{"compound": "(110) MnCoNi2 surface", "space_group": "Pmmm, #47", "system": "slab thickness = 8.3 Å", "method": "PW91", "net magnetic moment μ [μB/atom]": 1.65}
{"compound": "RuCoNi2PtAl5", "space_group": "Amm2, #38", "method": "DFT (PBE)", "net magnetic moment μ [μB/atom]": 0.11}